DFT results

When orthorhombic SrCaPd2Ag2 (space group Imm2) is calculated with AM05 (remark: doubtful: it includes the strain energy of another functional's geometry), the alloy formation enthalpy from the Imma parent compounds CaPdAg and SrPdAg is 4.001 meV/atom.